When the (100) surface of CaCdF4 (Pmmn) (3.9 Å film) is calculated with GGA-PBE, the electron affinity χ is 3.4 eV.
When NaLaZn₄P₄ (P2/m) is calculated with GGA-PBEsol, the D_calc is 4.768 g/cm3, the mean NN distance is 2.509 Å, the cell parameter a is 6.867 Å, the b is 4.018 Å, the c is 6.908 Å and the angle β between the conventional lattice vectors a and c is 90.15 deg.
When the (100) surface of LaNiGa2 (Cmmm) (4.3 Å film) is calculated with GGA-PBE, the E_vac − E_F is 3.4 eV.
When a sheet of ZrF2 is calculated with HSE06@PBE, the electron affinity χ is 2.1 eV.
When the (1 0 0) Hf₂CSi surface (Pmn2₁) (film thickness 9.6 Å) is calculated with GGA-PBEsol, the mean NN distance is 2.267 Å, the extent of the slab's atomic coordinates along the surface normal is 9.056 Å and the minimum atomic pair distance r_min is 2.064 Å.
We ran HSEsol on an ultrathin sheet of TiAsCl (P3m1) (1-layer slab) (remark: doubtful) and found that its ionization potential is 5.4 eV.
When the (1 0 0) Pt₂GeSi surface (Pmma) (film thickness 5.0 Å) is calculated with LDA (remark: doubtful: it includes the strain energy of another functional's geometry), the γ_surf is 1.1 J/m2.
We ran SCAN on the (11-20) surface of Mg2PBr (R3m) (16.9 Å film) (remark: doubtful: it includes the strain energy of another functional's geometry) and found that its γ_surf is 0.4 J/m2.